First-principles data

Crystal  Symmetry  System  Functional  Result
CaOCl  C2/m, no. 12  freestanding sheet, 2-layer  HSE06+D3  calculated band gap 5.2 eV
Ta4Mo(0001) slab  R-3m, no. 166  14.1 Å thick film  WC  DOS within ~0.2 eV of E_F 1.249 states/eV per atom
Ti2Mo3Si3(100) slab  Ibam, no. 72  9.6 Å thick film  LDA  electron work function 4.1 eV
Ta2Al  I41/amd, no. 141  Ti_Ta (next to 6 Al and 6 Ta), site fraction 1/16  HSE06  ΔE_sub -0.2 eV